Simulation summary

intermetallic Ti2IrRh3Sn2 (space group C222) by DFT (r2SCAN) -> D(E) averaged from about 0.4 eV below to about 0.4 eV above EF 0.498 states/eV per atom, highest phonon frequency at q = 0 for the cell used in the calculation 299.0 1/cm, alloy formation enthalpy from the I4/mmm parent compounds TiRh2Sn and TiIr2Sn -5.382 meV per atom
intermetallic RuNi2Cu (space group P-6m2) by MACE-MPA-0 (machine-learned potential) -> atomic volume 12 Å^3/atom